Task: estimate the r²SCAN with HSE06 band edges result for a H interstitial defect in melilite-type Ba<sub>2</sub>Ge<sub>2</sub>O<sub>7</sub>Zn (growth conditions most conducive to defect formation) (remark: further charges may be stable).
Answer: formation energy with Fermi level in mid gap 0.70 eV

Q: What does r²SCAN with HSE06 band edges give for interstitial H in Ag4SiO4 in P42/n (in equilibrium with the phases into which the crystal would decompose)?
A: The formation energy with Fermi level in mid gap is 1.14 eV.